Computed values

Calculations on Nb$_2$Ta$_3$Ti [#65] with GGA-PBEsol yield a bulk modulus of 181 GPa. Calculations on rhombohedral C60 polymer (C) [#166] with r²SCAN+rVV10 yield a bulk modulus of 56 GPa. When C (diamond, Fd-3m) is measured, the bulk modulus is 420 GPa (single crystal). With r²SCAN, we obtain for GdIr2Ga2 [P4/nmm] a bulk modulus of 154 GPa. With r²SCAN, we obtain for A15 SnZr$_3$ [#223] a bulk modulus of 106 GPa. With r²SCAN, we obtain for Ta3W4 [I4/mmm] a bulk modulus of 265 GPa. Calculations on hexagonal GeSb$_2$Te$_4$ with r²SCAN+D4 yield a bulk modulus of 31 GPa. With r²SCAN, we obtain for Cs12Pb11GaBr24Cl12 [P1] a bulk modulus of 17 GPa. With r²SCAN, we obtain for Ga$_7$Cu$_5$Dy [#44] a bulk modulus of 110 GPa. With r²SCAN+U, we obtain for GaCo$_{15}$Ba$_{16}$O$_{48}$ [#2] a bulk modulus of 93 GPa. With r²SCAN, we obtain for Y$_2$SiTe [#141] a bulk modulus of 64 GPa. With r²SCAN, we obtain for Zr3Zn [I4/mmm] a bulk modulus of 96 GPa. With r²SCAN, we obtain for moganite-type AlPO$_4$ a bulk modulus of 23 GPa. Experiment gives AlPO4 (berlinite, P3121) a bulk modulus of 29.3 GPa (single crystal, 298 K, adiabatic).